Na3AuO (Pm-3m) was studied in SevenNet-0 (machine-learned potential), where its speed of sound (longitudinal, polycrystalline) equals 3.557 km/s, its S-wave velocity of the polycrystalline material equals 2.055 km/s and its Debye temperature Θ$_{D}$ from the average sound velocity equals 250.4 K. Ti$_{2}$TaMo$_{3}$ (P2/m) was studied in DFT (PBEsol), where its speed of sound (longitudinal, polycrystalline) equals 5.313 km/s, its S-wave velocity of the polycrystalline material equals 2.371 km/s and its Debye temperature Θ$_{D}$ from the average sound velocity equals 317.8 K. Mg2NiPd3Al2 (I4mm) was studied in DFT (PBEsol), where its speed of sound (longitudinal, polycrystalline) equals 5.098 km/s, its S-wave velocity of the polycrystalline material equals 2.468 km/s and its Debye temperature Θ$_{D}$ from the average sound velocity equals 339.7 K. Within PET-OMat-S (machine-learned potential), CsNa$_{2}$Bi (Fm-3m) is found to have a speed of sound (longitudinal, polycrystalline) of 2.252 km/s, a S-wave velocity of the polycrystalline material of 1.156 km/s and a Debye temperature Θ$_{D}$ from the average sound velocity of 117.0 K. Y4C3 (I-43d) was studied in SevenNet-l3i5 (machine-learned potential), where its speed of sound (longitudinal, polycrystalline) equals 5.205 km/s, its S-wave velocity of the polycrystalline material equals 2.541 km/s and its Debye temperature Θ$_{D}$ from the average sound velocity equals 329.3 K. Within DFT (PBEsol), Ta$_{2}$MoN$_{3}$ (R32) is found to have a speed of sound (longitudinal, polycrystalline) of 7.018 km/s, a S-wave velocity of the polycrystalline material of 4.040 km/s and a Debye temperature Θ$_{D}$ from the average sound velocity of 612.1 K. Within DFT (PBEsol), CsRbSiH6 (F-43m) is found to have a speed of sound (longitudinal, polycrystalline) of 3.221 km/s, a S-wave velocity of the polycrystalline material of 1.785 km/s and a Debye temperature Θ$_{D}$ from the average sound velocity of 238.5 K. LaSrMgIn (F-43m) was studied in PET-OMat-S (machine-learned potential), where its speed of sound (longitudinal, polycrystalline) equals 3.430 km/s, its S-wave velocity of the polycrystalline material equals 1.920 km/s and its Debye temperature Θ$_{D}$ from the average sound velocity equals 199.1 K. Mn$_{3}$Pb (Cmcm) was studied in DFT (PBEsol), where its speed of sound (longitudinal, polycrystalline) equals 4.338 km/s, its S-wave velocity of the polycrystalline material equals 2.339 km/s and its Debye temperature Θ$_{D}$ from the average sound velocity equals 322.2 K. Within DFT (PBEsol), La$_{2}$RhPtGa$_{6}$ (Amm2) is found to have a speed of sound (longitudinal, polycrystalline) of 4.086 km/s, a S-wave velocity of the polycrystalline material of 1.989 km/s and a Debye temperature Θ$_{D}$ from the average sound velocity of 247.3 K. Within DFT (PBEsol), Sr$_{2}$Ru$_{4}$Si$_{2}$AsP (Amm2) (remark: doubtful: it relaxed to a cell whose proportions differ from the given one's by over 8%) is found to have a speed of sound (longitudinal, polycrystalline) of 5.252 km/s, a S-wave velocity of the polycrystalline material of 3.218 km/s and a Debye temperature Θ$_{D}$ from the average sound velocity of 405.7 K. Within DFT (PBEsol), BaSrGe (F-43m) is found to have a speed of sound (longitudinal, polycrystalline) of 3.119 km/s, a S-wave velocity of the polycrystalline material of 1.702 km/s and a Debye temperature Θ$_{D}$ from the average sound velocity of 166.8 K. CsCl-type LuPd (Pm-3m) was studied in PET-OMAD-S (machine-learned potential), where its speed of sound (longitudinal, polycrystalline) equals 3.512 km/s, its S-wave velocity of the polycrystalline material equals 1.702 km/s and its Debye temperature Θ$_{D}$ from the average sound velocity equals 211.3 K. Within DFT (PBEsol), Zr$_{2}$Hf$_{2}$CoIrSi$_{4}$ (C222) is found to have a speed of sound (longitudinal, polycrystalline) of 4.964 km/s, a S-wave velocity of the polycrystalline material of 2.271 km/s and a Debye temperature Θ$_{D}$ from the average sound velocity of 299.0 K. InAl3Ga3P4Sb3 (Cm) was studied in DFT (PBEsol), where its speed of sound (longitudinal, polycrystalline) equals 5.095 km/s, its S-wave velocity of the polycrystalline material equals 2.885 km/s and its Debye temperature Θ$_{D}$ from the average sound velocity equals 330.1 K. Ir$_{2}$PtCuAl$_{2}$ (C2) was studied in DFT (PBEsol), where its speed of sound (longitudinal, polycrystalline) equals 5.190 km/s, its S-wave velocity of the polycrystalline material equals 2.764 km/s and its Debye temperature Θ$_{D}$ from the average sound velocity equals 384.0 K. Y$_{2}$InGa (Amm2) was studied in DFT (PBEsol), where its speed of sound (longitudinal, polycrystalline) equals 4.444 km/s, its S-wave velocity of the polycrystalline material equals 2.498 km/s and its Debye temperature Θ$_{D}$ from the average sound velocity equals 282.1 K. Within PET-OMAD-S (machine-learned potential), Ga$_{5}$Al$_{3}$Sb$_{7}$As (Pm) is found to have a speed of sound (longitudinal, polycrystalline) of 4.202 km/s, a S-wave velocity of the polycrystalline material of 2.377 km/s and a Debye temperature Θ$_{D}$ from the average sound velocity of 259.2 K. Sr$_{3}$CaRh$_{4}$Sn$_{4}$ (I4mm) was studied in DFT (PBEsol), where its speed of sound (longitudinal, polycrystalline) equals 3.688 km/s, its S-wave velocity of the polycrystalline material equals 2.068 km/s and its Debye temperature Θ$_{D}$ from the average sound velocity equals 235.9 K. Within hybrid DFT (HSE06), K$_{3}$Sc$_{3}$Te$_{5}$Se (Cm) is found to have a speed of sound (longitudinal, polycrystalline) of 3.791 km/s, a S-wave velocity of the polycrystalline material of 2.212 km/s and a Debye temperature Θ$_{D}$ from the average sound velocity of 231.3 K. Mg2Zn4S2TeSe3 (C2) was studied in DFT (PBEsol), where its speed of sound (longitudinal, polycrystalline) equals 4.540 km/s, its S-wave velocity of the polycrystalline material equals 2.309 km/s and its Debye temperature Θ$_{D}$ from the average sound velocity equals 269.6 K. MgTaIrZn (F-43m) was studied in DFT (PBEsol), where its speed of sound (longitudinal, polycrystalline) equals 4.571 km/s, its S-wave velocity of the polycrystalline material equals 2.237 km/s and its Debye temperature Θ$_{D}$ from the average sound velocity equals 301.0 K. Within BLYP, NaLiMg2B2N4 (C222) is found to have a speed of sound (longitudinal, polycrystalline) of 7.378 km/s, a S-wave velocity of the polycrystalline material of 3.395 km/s and a Debye temperature Θ$_{D}$ from the average sound velocity of 471.8 K. Within hybrid DFT (HSE06), Ti$_{6}$CuRu$_{2}$Zn$_{3}$ (Cmmm) is found to have a speed of sound (longitudinal, polycrystalline) of 5.899 km/s, a S-wave velocity of the polycrystalline material of 3.090 km/s and a Debye temperature Θ$_{D}$ from the average sound velocity of 418.7 K.